Calculated properties

Formula  Case  Theory  Remark  Greatest distance of any O atom from its ideal site [Å]
rutile TiO2 with 1 Ti replaced by Y and 1 by Sb in a supercell of 16 formula units  energetically most favorable arrangement found, stress-free monoclinic cell (Cm)  r²SCAN+rVV10  not checked against measurements; the rutile cell can't hold a distortion that may lower it  0.32